DFT results

compound & space group & theory & result \\
\hline
Mg2ZnS3 & Cc & r2SCAN+rVV10 & computed Eg 3.58 eV \\
RuP3 & P-1 & HSE06 & computed minimum direct energy gap 2.09 eV; computed band-gap energy (incl. SOC) 1.92 eV \\